With r2SCAN, we obtain for LaAuInGa2 (space group Imm2) a ρλ along the worst axis of 29.1 ×10⁻¹⁶ Ω m². Calculations on LaGd(PO4)2 (space group I-4m2) with r2SCAN shifted to the HSE06 gap yield a zero-frequency electronic refractive index of 1.69, an optical permittivity ε_opt of 2.86, a refractive index at a wavelength of 589 nm of 1.70, a long-wavelength birefringence of 0.068, a Δn at 589 nm of 0.070 and a ν_d of 85.